Calculations on RbLiCdCl4 (space group P21/m) with hybrid DFT (HSE06) yield a calculated electronic band gap of 5.0 eV. Calculations on Ca2UMoO6 (space group R3) with r2SCAN+U yield an electron DOS mass mde of 6.6 m_e, a NC (300 K) of 4.2e+20 cm^-3, an energy separation to the next conduction band of the same spin of 0.03 eV, a separation between the spin-up and spin-down conduction band minima of 0.21 eV, a valence-band hole effective mass of 3.7 m_e and a valence-band density-of-states effective mass of 7.6 m_e. Calculations on Cu2HfTeSeS (space group C2/m) with DFT (r2SCAN) yield an electron effective mass of 0.82 m_e. With DFT (r2SCAN), we obtain for Ni2MnAl (space group P4/mmm) a size of the Mn NMR quadrupolar coupling CQ of 18.1 MHz, a Mn NQR frequency ν_NQR (highest line) of 5.43 MHz, a zz component of the Al electric-field-gradient tensor in its principal axis system of 0.96 ×10²¹ V/m², a η of the EFG at Al of 0.00, a size of the Al NMR quadrupolar coupling CQ of 3.40 MHz and an Al NQR frequency ν_NQR (highest line) of 1.02 MHz. Calculations on Ag3Ni2RhO6 (space group C2/m) with r2SCAN+U yield an O 2p electron count per atom (filled states) of 5.0 and a barycentre of the filled part of the O 2p band referenced to the Fermi energy of -4.02 eV. With r2SCAN+rVV10, we obtain for C18H15ClN2O2 (space group P-1) a zz component of the Cl electric-field-gradient tensor in its principal axis system of 35.6 ×10²¹ V/m², a η of the EFG at Cl of 0.11, a size of the Cl NMR quadrupolar coupling CQ of 70.3 MHz and a Cl NQR frequency ν_NQR (highest line) of 35.2 MHz. With r2SCAN+rVV10, we obtain for K3CeBi2Se6 (space group C2/m) a calculated minimum direct energy gap of 0.97 eV and a calculated energy gap including spin-orbit interaction of 0.38 eV. With DFT (r2SCAN), we obtain for CaLa3Ni (space group C2/m) a La 5d electron count per atom (filled states) of 2.4, a barycentre of the filled part of the La 5d band referenced to the Fermi energy of -1.15 eV, a La 4f electron count per atom (filled states) of 0.1, a barycentre of the filled part of the La 4f band referenced to the Fermi energy of -1.12 eV, a Ni 3d electron count per atom (filled states) of 8.8 and a barycentre of the filled part of the Ni 3d band referenced to the Fermi energy of -2.06 eV. Calculations on TlNdS2 (space group R-3m) with hybrid DFT (HSE06) (remark: 4f levels left out) yield a calculated electronic band gap of 2.2 eV. With DFT (r2SCAN), we obtain for Zr6PtIn (space group Pm-3) a modulus of rigidity of 43.9 GPa, a modulus of elasticity of 117 GPa, a Poisson's ratio σ of 0.33, a theoretical density of 8.40 g/cc, a bulk modulus under hydrostatic loading of 117 GPa and an AU of 0.68. Calculations on BiMgO3 (space group Pnma) with DFT (r2SCAN) yield a ρ × λ (worst axis) of 155 ×10⁻¹⁶ Ω m². With DFT (r2SCAN), we obtain for Sr2RuSbO6 (space group P21/c) a modulus of rigidity of 59.3 GPa, a modulus of elasticity of 159 GPa, a Poisson's ratio σ of 0.34, a theoretical density of 6.46 g/cc, a bulk modulus under hydrostatic loading of 167 GPa and an AU of 0.27. Calculations on La3Ga4Ge (space group I4/mcm) with DFT (r2SCAN) yield a C_abs/V of a small sphere in water (400–700 nm) of 16 μm²/μm³ and a C_abs/V of a small sphere in water (700–1350 nm) of 6.7 μm²/μm³. Calculations on Zr2RuPt5 (space group Pbam) with DFT (r2SCAN) yield a Zr 4d electron count per atom (filled states) of 2.9, a barycentre of the filled part of the Zr 4d band referenced to the Fermi energy of -3.49 eV, a Ru 4d electron count per atom (filled states) of 7.4, a barycentre of the filled part of the Ru 4d band referenced to the Fermi energy of -2.18 eV, a Pt 5d electron count per atom (filled states) of 8.9 and a barycentre of the filled part of the Pt 5d band referenced to the Fermi energy of -3.75 eV. Calculations on CsSe2IO8 (space group C2/m) with DFT (r2SCAN) yield a hole effective mass along b of 3.7 m_e and a m* of holes at 2° from the a-axis of 6.1 m_e. Calculations on RbZnRuCl6 (space group P312) with r2SCAN+rVV10 yield an ab-plane hole mass of 13 m_e and a hole mass parallel to the c-axis of 26 m_e. With DFT (r2SCAN), we obtain for Ca2InSi (space group Amm2) an average atomic basin volume of calcium from Bader analysis of 15.9 Å³, an average atomic basin volume of indium from Bader analysis of 39.4 Å³ and an average atomic basin volume of silicon from Bader analysis of 38.7 Å³. With r2SCAN+rVV10, we obtain for Sr2PdCuSb2 (space group P-6m2) a zz component of the Sr electric-field-gradient tensor in its principal axis system of -1.23 ×10²¹ V/m², a η of the EFG at Sr of 0.00, a size of the Sr NMR quadrupolar coupling CQ of 9.06 MHz, a Sr NQR frequency ν_NQR (highest line) of 1.51 MHz, a zz component of the Pd electric-field-gradient tensor in its principal axis system of 5.05 ×10²¹ V/m² and a η of the EFG at Pd of 0.00. With DFT (r2SCAN), we obtain for Ca4AgZn (space group P4/mmm) a C_abs/V of a small sphere in water (400–700 nm) of 59 μm²/μm³ and a C_abs/V of a small sphere in water (700–1350 nm) of 5.2 μm²/μm³. Calculations on Sr2Pt4ZnIn3 (space group P-4m2) with DFT (r2SCAN) yield a R(450 nm) of 48 %, a R(550 nm) of 63 %, a R(633 nm) of 67 % and a R(650 nm) of 67 %. Calculations on Mg2RhIn (space group P4/mmm) with DFT (r2SCAN) yield a volume of 18 Å^3/atom. With r2SCAN with spin–orbit coupling, we obtain for SnF4 (space group P21/c) a spin-splitting energy ΔE (VB) of 0.00 meV, a valence-band spin-splitting coefficient α of 0.00 eV Å, a conduction-electron spin splitting of 0.00 meV and a conduction-band spin-splitting coefficient α of 0.00 eV Å. With DFT (r2SCAN), we obtain for LiEuO2 (space group Pnma) an electron effective mass of 6.30 m_e. Calculations on PaBr3 (space group P-1) with r2SCAN+rVV10 yield a volume of 34 Å^3/atom.